Task: estimate the r2SCAN meta-GGA result for F impurity at the bcc W Σ9 (114)[1$\bar{1}$0] symmetric tilt GB (interstitial solute, 2.35×10¹⁴ atoms/cm²).
Answer: minimum F–W separation 2.15 Å, q$_{Bader}$(F solute) -0.82 e and segregation-induced normal expansion of the grain boundary, relative to the undecorated boundary 0.11 Å